Computed values

Crystal & Space group & Case & Theory & Remark & Result \\
\hline
Hf2TiTaN & P4/mmm & neutral Ti-on-Ta antisite, 30-atom cell & HSE06 & - & electronic density of states near the Fermi level (within about 0.4 eV) 0.515 states/eV per atom \\
1T-niobium disulphide & - & - & r2SCAN+D3(BJ)-ATM & - & electronic density of states near the Fermi level (within about 0.4 eV) 0.524 states/eV per atom \\
titanium(II) sulfide & P$\bar{6}$m2 & Cl replacing S, 1 in 27 & HSE06 & - & electronic density of states near the Fermi level (within about 0.4 eV) 0.162 states/eV per atom \\
TiRuSi & Pnma & As substituting for Si, 1 in 8 & mBEEF & - & electronic density of states near the Fermi level (within about 0.4 eV) 0.474 states/eV per atom \\
Y2Pt8P & Cm & neutral Pt vacancy (site 5 of 5), 33-atom cell & HSE06 & - & electronic density of states near the Fermi level (within about 0.4 eV) 0.365 states/eV per atom \\
VIr$_2$Te$_3$Se$_3$ & Cm & - & PBEsol & - & electronic density of states near the Fermi level (within about 0.4 eV) 0.520 states/eV per atom; spin polarization ratio near the Fermi energy 26.42 %; largest single-site spin moment (m$_{max}$) 1.120 Bohr magnetons; mixing enthalpy with respect to C2/m VIr$_2$Te$_6$ and C2/m VIr$_2$Se$_6$ 18.23 meV per atom \\
Ta$_5$CN$_4$ & P$\bar{6}$m2 & neutral missing C atom, 40-atom cell & PBEsol & - & electronic density of states near the Fermi level (within about 0.4 eV) 0.247 states/eV per atom \\
hafnium tantalum carbide (Hf$_2$Ta$_4$C$_5$) & C2/m & - & PBEsol & - & electronic density of states near the Fermi level (within about 0.4 eV) 0.322 states/eV per atom \\
calcium iridium platinum silicide (Ca$_2$Ir$_3$PtSi$_4$) & C222 & - & LDA & - & electronic density of states near the Fermi level (within about 0.4 eV) 0.477 states/eV per atom \\
Ta$_2$Nb$_3$C$_2$N$_3$ & P3m1 & neutral missing Nb atom (site 2 of 3), 40-atom cell & HISS & - & electronic density of states near the Fermi level (within about 0.4 eV) 0.302 states/eV per atom \\
titanium niobium molybdenum sulfide (TiNbMoS$_6$) & - & atomically thin sheet & GFN1-xTB (tight binding) & doubtful: the average over energy may be far from the value at the Fermi level itself, and can even change the other way & electronic density of states near the Fermi level (within about 0.4 eV) 0.846 states/eV per atom \\
V3C2 & R-3c & neutral C vacancy, 40-atom cell & HSE06 & - & electronic density of states near the Fermi level (within about 0.4 eV) 0.389 states/eV per atom \\